DFT results

A surface Cu atom (bonded to 7 Cu, and to C and Al of the adsorbate; 0.1 Å above the adsorbate-free surface's top heavy atom; one of 2 alike) beside the adsorbed product of the step AlMe3 → AlMe2* + Me* on bare Cu(110) (coverage 0.93 per nm²) was studied in r2SCAN on r2SCAN+rVV10 geometries (remark: the product may have lower forms), where its ground-state Bader charge of Cu equals 0.06 e, its Cu Bader charge (core-hole state, incl. hole charge) equals 0.57 e and its spread of the Cu 2p3/2 initial-state shifts across like atoms (highest minus lowest) equals 0.29 eV.
Within rev-vdW-DF2, the band of the O-H stretch of hydrogen-bonded OH bonded to two Al (the lower in wavenumber of 2 such; one mode per cell) at the reacting site after the step O-H* + O-HfCl3* → (O)2HfCl2* + HCl (earlier: HfCl4 binds at O-H and loses Cl as HCl) on hydroxylated α-Al2O3(0001) surface with 15.3 bridging OH groups per nm² (1.4 nm² cell) (remark: such values missed their lab check in r2SCAN+rVV10; the product may have lower forms) is found to have a band position (harmonic approximation) of 3464 cm⁻¹.
the gas-phase reaction MoO2Cl2 + CH3C(O)OH → MoO2(CH3C(O)O)Cl + HCl was studied in transition-state theory with Eckart tunneling on PBE0-D3(BJ)//ωB97X-D3(BJ) (remark: the same calculation in ωB97M-V missed its lab check on rates), where its common logarithm of the high-pressure limiting rate coefficient in cm³ molecule⁻¹ s⁻¹ at 100 °C equals -17.9, its common logarithm of the high-pressure limiting rate coefficient in cm³ molecule⁻¹ s⁻¹ at 200 °C equals -17.3, its common logarithm of the high-pressure limiting rate coefficient in cm³ molecule⁻¹ s⁻¹ at 300 °C equals -16.8 and its common logarithm of the high-pressure limiting rate coefficient in cm³ molecule⁻¹ s⁻¹ at 400 °C equals -16.5.
The reaction Cr* + 3 F* + 2 HCl(g) → Cr vacancy + CrFCl2(g) + 2 HF(g) at a top Cr atom (originally bonded to 5 F) on 5-fold site on the CrF3(01-12) surface (1.27 nm² cell) was studied in r2SCAN+rVV10 (remark: this method missed its lab check on which materials etch; includes a rearrangement of the surface), where its total reaction energy per atom removed equals 6.01 eV.
The Ta interstitial (Ta_i) in diamond cubic Si (charge +2, 3 unpaired electrons, no free-carrier scattering, 1e20 defects/cm³) was studied in HSE06 (partly with r2SCAN force constants) + T-matrix and Boltzmann transport (remark: the same calculation in r2SCAN missed its lab check on dopants that give free carriers; leaves out scattering by the defect's spin or reorientation), where its avg. phonon-defect relaxation rate 1/τ_def (f = 1 THz) equals 1.3 ns⁻¹, its avg. phonon-defect relaxation rate 1/τ_def (f = 1.5 THz) equals 8.9 ns⁻¹, its avg. phonon-defect relaxation rate 1/τ_def (f = 2 THz) equals 45 ns⁻¹, its avg. phonon-defect relaxation rate 1/τ_def (f = 3 THz) equals 330 ns⁻¹, its avg. phonon-defect relaxation rate 1/τ_def (f = 4 THz) equals 180 ns⁻¹ and its avg. phonon-defect relaxation rate 1/τ_def (f = 6 THz) equals 180 ns⁻¹.
Pt migration by the interstitial mechanism in NbSi2 (space group P6222) was studied in RPBE on r2SCAN geometries (remark: not checked against measurements), where its migration energy along [100] equals 1.52 eV, its barrier to long-range 3D migration equals 1.87 eV and its solution energy at the highest saddle point, relative to bulk Pt equals 3.71 eV.
Within ωB97M-V//ωB97X-D3(BJ), the gas-phase ligand exchange Cu(iPr-amd) + SiH2I2 → CuI + SiH2IN(C(CH3)(NCH(CH3)2))(CH(CH3)2) (iPr-amd: N,N'-diisopropylacetamidinate) (remark: not checked against measurements) is found to have a reaction enthalpy ΔHr (298 K) of -110.4 kJ/mol, a Gibbs free energy of reaction at 100 °C and 1 bar of -102.6 kJ/mol, a Gibbs free energy of reaction at 200 °C and 1 bar of -100.5 kJ/mol, a Gibbs free energy of reaction at 300 °C and 1 bar of -98.4 kJ/mol and a Gibbs free energy of reaction at 400 °C and 1 bar of -96.3 kJ/mol.
Within r2SCAN+rVV10//rev-vdW-DF2, the reaction Al(N(CH3)2)3* → Al(N(CH3)2)2* + N(CH3)2* on Al/Ni-terminated NiAl(110) precovered with 2.4 dmap per nm² (1.64 nm² cell, dmap: 1-dimethylamino-2-propoxide) (remark: the same calculation in rev-vdW-DF2 missed its lab check on clean surfaces' barriers; the layer has a lower arrangement that the search missed; the surface itself rearranges; the layer rearranges into a higher form than its reference, and a lower one may exist; any barrier to entering the layer is left out) is found to have a transition-state energy referenced to the vapour-phase reactant of 0.07 eV.